Calculated properties

amorphous phase of In-Ga-Zn-O with 10:1:1 cation stoichiometry, Ga atom (bonded to 4 O at 1.79 to 1.87 Å), defect-free, quenched sample 2
functional: HSE06 on r2SCAN geometries
remark: such values missed their lab check; a learned potential made the glass
quadrupole coupling C_Q of ⁷¹Ga: -15.4 MHz

(201) twin plane in monoclinic HfO$_{2}$
functional: HSE
remark: from thin grains and few k-points, so it can be tenths of an eV off; the two grains' band edges are offset, which narrows the gap
theoretical band gap: 5.69 eV
highest occupied level relative to the bulk valence band maximum: -0.02 eV
lowest empty level relative to the bulk conduction band minimum: 0.15 eV